First-principles data

fluorinated monoclinic HfO<sub>2</sub> (-111) with 18.3 fluorine atoms per square nanometre, after 4.6 replacements per square nanometre of an O atom by 2 fluorine atoms, one impact of a neutral 25 eV Ar atom, along the normal, aimed 0.1 Å from the highest Hf atom, closest distance of the line 1.35 Å to F 1.2 Å above the top and 1.67 Å to F 1.0 Å above the top, with the slab at 0 K, depths taken from the host's highest atom, positive beneath, negative above | r2SCAN molecular dynamics (remark: the total energy wasn't well conserved; one trajectory, not a mean) | PE gain (t = 42.8 fs): 5.88 eV | PE gain (t = 53.2 fs): 8.08 eV | PE gain (t = 64 fs): 9.32 eV | PE gain (t = 74.9 fs): 8.60 eV | PE gain (t = 115.3 fs): 8.48 eV | PE gain (t = 407.6 fs): 7.57 eV